a shorted capacitor of wurtzite Al0.86Sc0.14N (0001) between MoSi2(110) electrodes (8 cation planes thick, ordered alloy with zigzag chains of the rarer cation, tetragonal MoSi2 strained to fit the film, abrupt single-domain model) was studied in TASK on r2SCAN+rVV10 geometries (remark: not checked against measurements; the electrode is strained by up to 7.5%; an electrode reconstructed), where its out-of-plane electric field in the film (negative if it opposes the polarization) equals 1.7 MV/cm.

a wurtzite Al0.86B0.14N(0001) thin-film capacitor with its top and bottom Ir(111) electrodes shorted together (8 cation planes thick, ordered alloy with zigzag chains of the rarer cation, fcc Ir strained to fit the film, abrupt single-domain model) was studied in RPBE on r2SCAN+rVV10 geometries (remark: not checked against measurements), where its out-of-plane electric field in the film (negative if it opposes the polarization) equals -3.6 MV/cm.

Within TASK on r2SCAN+rVV10 geometries, a shorted capacitor of polar (Pca21) Hf0.5Zr0.5O2 (001) between W(110) electrodes (8 cation planes thick, ordered alloy, bcc W strained to fit the film, abrupt single-domain model, polarization counted from cubic fluorite, with Nb in place of all the outermost cations and 1/2 O added for each outermost cation at its top interface, polarized away from the top interface) (remark: not checked against measurements) is found to have an out-of-plane electric field in the film (negative if it opposes the polarization) of 1.9 MV/cm.

a shorted capacitor of polar (Pca21) ZrO2 (001) between Ti-ended TiN(111) electrodes (8 cation planes thick, rock-salt TiN strained to fit the film, abrupt single-domain model, polarization counted from cubic fluorite, with 1/2 O removed and 1/2 F added for each outermost cation at its top interface, polarized toward the top interface) was studied in LDA on r2SCAN+rVV10 geometries (remark: not checked against measurements), where its out-of-plane electric field in the film (negative if it opposes the polarization) equals -0.8 MV/cm.